According to LAK on r²SCAN geometries, an O atom (bonded to 1 In and 2 Ga at 1.83 to 2.08 Å) in amorphous InGaZnO4 of low density (5.53 g/cm³) (defect-free, quenched sample 8) (remark: such values missed their lab check; a learned potential made the glass) has a ¹⁷O quadrupole coupling constant (C_Q) of 4.34 MHz. According to DFT (r2SCAN), a-Ga-Zn-O (Ga:Zn = 1:1) containing an H_i defect (q = -1, H attached to an O that binds Ga at 1.93 Å, Zn at 1.98 Å and Zn at 2.31 Å, with the second-nearest O 2.34 Å from H) (remark: a learned potential made the glass; this method's wavenumbers just missed their lab check) has an O-H stretching vibration wavenumber without anharmonic correction of 3620 cm⁻¹, a r(O–H) of 0.972 Å and a H Bader charge of 0.58 e. At the CCSD(T)//ωB97X-D3(BJ) level, the gas-phase dissociation cyclohexanone → C6H9O (SMILES O=C1[CH]CCCC1) + H (remark: not checked against measurements) shows a ΔE_diss(0 K) of 3.90 eV. According to scalar-relativistic MP2, a two-atom system of uncharged O and Mo in free space (most stable electronic state found within the spin-unrestricted approach) (remark: unlike r2SCAN's) has a net unpaired electron count at an internuclear distance of 0.8 Å of 0.00 and a net unpaired electron count at an internuclear distance of 1.5 Å of 2.